Computed values

compound  symmetry  theory  cell volume per atom [Å^3/atom]
Rh1 Sc2 Y1  Pnma  r2SCAN meta-GGA  23.3